Compound, Symmetry, System, Functional, Surface energy per unit area [J/m^2]
NiS, Fm-3m, "(001) surface, 9.3 Å film", PBEsol, 0.55